Y2Ni2Ga (space group Immm), (100) facet, 4.1-Å-thick slab by DFT-HSE06 => density of states within about 0.2 eV of the Fermi level 0.796 states/eV per atom
Ti4Co7Ge6 (space group Im-3m), neutral oxygen interstitial (O_i), 34-atom supercell, referenced to the pure elements by DFT-r2SCAN => formation energy -0.65 eV
Ca2Au3Zn6 (space group P-62m) by DFT-r2SCAN => formation energy -0.43 eV per atom
WNi2Cu (space group P4/mmm), (110) facet, 3.8-Å-thick slab by r2SCAN+rVV10 => work function 4.74 eV